First-principles data

MoLuO4 (space group P2/c) by HSE06 => calculated smallest valence-to-conduction band separation at the same k-point 1.81 eV
ZnCaO2 (space group Pnma) by r²SCAN+rVV10 => shear modulus G 67 GPa, modulus of elasticity 170 GPa